Computed values

When Au₄Sc₂Mg₂B (I4/mmm, no. 139) (fixed Mg₂Sc₂Ir₄B cell) is calculated with GGA-PBEsol, the DOS near E_F (about ±0.2 eV) is 0.538 states/eV per atom.

When TiTaSi₂P₂ (P4mm, no. 99) is calculated with BEEF-vdW, the DOS near E_F (about ±0.2 eV) is 0.248 states/eV per atom.

When Ag₃RhHf₂ (P4mm, no. 99) is calculated with r2SCAN+rVV10, the DOS near E_F (about ±0.2 eV) is 0.564 states/eV per atom.

When MgTiRu2 (P4/mmm) (on the lattice of MgVRu2) is calculated with HSE06 hybrid DFT, the DOS near E_F (about ±0.2 eV) is 0.602 states/eV per atom and the average Fermi velocity is 5.648 10⁵ m/s.

We ran r2SCAN meta-GGA on Ca3MgN (Pm-3m) and found that its DOS near E_F (about ±0.2 eV) is 0.628 states/eV per atom, its ħω_p (directional average) is 3.781 eV and its direction-averaged ρλ is 16.63 10⁻¹⁶ Ω m².

When Mo₄N₃ (I4/mmm, no. 139) (fixed Nb₄N₃ cell) is calculated with HSE06 hybrid DFT, the DOS near E_F (about ±0.2 eV) is 0.779 states/eV per atom.

When BiSnHgAs (I2₁2₁2₁, no. 24) is calculated with OFR2, the DOS near E_F (about ±0.2 eV) is 0.122 states/eV per atom.

When Sn₂TiSe₆ (C2/m, no. 12) is calculated with optB88-vdW, the DOS near E_F (about ±0.2 eV) is 0.326 states/eV per atom.

We ran HSE06 hybrid DFT on TiIr7 (Fm-3m) (-1% biaxial strain in the (001) plane) and found that its DOS near E_F (about ±0.2 eV) is 0.670 states/eV per atom, its elastic strain energy is 5.913 meV per atom and its mean in-plane normal stress in the tension-positive convention is -7.009 GPa.

We ran GGA-PBEsol on ordered Co₂Ga₀.₅Al₀.₅Sn (Pmmm, no. 47) and found that its DOS near E_F (about ±0.2 eV) is 0.409 states/eV per atom, its electron spin polarization in an energy window around E_F is 11.60 % and its maximum spin magnetic moment on a single atom is 0.669 μB.

When NiAg2Si (I4/mmm) is calculated with LDA (VWN), the DOS near E_F (about ±0.2 eV) is 0.440 states/eV per atom and the average Fermi velocity is 6.361 10⁵ m/s.

When Ca2Rh3Zn (R-3m) is calculated with r2SCAN meta-GGA, the DOS near E_F (about ±0.2 eV) is 0.743 states/eV per atom.

We ran LDA (VWN) on Lu2SnSe (R-3m) (on the lattice of La2SnSe) and found that its DOS near E_F (about ±0.2 eV) is 0.224 states/eV per atom and its average Fermi velocity is 4.420 10⁵ m/s.

When ScGa2 (Cmcm) is calculated with BEEF-vdW, the DOS near E_F (about ±0.2 eV) is 0.574 states/eV per atom.

We ran r2SCAN meta-GGA on Zr₂Nb₃Sc (P-62m, no. 189) (fixed ScHf₃Zr₂ cell) and found that its DOS near E_F (about ±0.2 eV) is 1.239 states/eV per atom.

We ran r2SCAN meta-GGA on Dy₂AsO₂ (I4/mmm, no. 139) (fixed Sc₂AsO₂ cell) and found that its DOS near E_F (about ±0.2 eV) is 0.493 states/eV per atom, its electron spin polarization in an energy window around E_F is -69.37 % and its maximum spin magnetic moment on a single atom is 4.876 μB.

We ran HSE06 hybrid DFT on Al₄InN₂As₃ (R3m, no. 160) and found that its DOS near E_F (about ±0.2 eV) is 0.038 states/eV per atom.

When ordered Ga₀.₇₅Al₀.₂₅P₀.₅Sb₀.₅ (P3m1, no. 156) (uniaxial strain ∥ [11-20]: -2%) is calculated with DFT-LDA, the DOS near E_F (about ±0.2 eV) is 0.048 states/eV per atom.

When MoO₂ (P4₂/mnm, no. 136) (fixed VO₂ cell) is calculated with HSE06 hybrid DFT, the DOS near E_F (about ±0.2 eV) is 0.350 states/eV per atom.

We ran r2SCAN meta-GGA on α-AuTi and found that its DOS near E_F (about ±0.2 eV) is 0.504 states/eV per atom and its average Fermi velocity is 4.432 10⁵ m/s.

We ran vdW-DF2 on YTiRuAg (P4mm) and found that its DOS near E_F (about ±0.2 eV) is 1.031 states/eV per atom and its average Fermi velocity is 2.625 10⁵ m/s.

We ran GAM on WV₆Ge (Pm-3, no. 200) and found that its DOS near E_F (about ±0.2 eV) is 0.871 states/eV per atom.

When CoIrGeSi (Pmn2₁, no. 31) is calculated with r2SCAN meta-GGA, the DOS near E_F (about ±0.2 eV) is 0.504 states/eV per atom.

When Al₃GaN₃P (Cm, no. 8) ((010) in-plane biaxial strain of +3%, no out-of-plane cell relaxation) is calculated with r2SCAN meta-GGA, the DOS near E_F (about ±0.2 eV) is 0.056 states/eV per atom, the elastic strain energy is 23.95 meV per atom and the mean in-plane normal stress in the tension-positive convention is 9.173 GPa.